Simulation summary

SevenNet-l3i5 (machine-learned potential) predicts that La2TiCoS6 [Fm-3m] has a volume of 19.8 Å³/atom.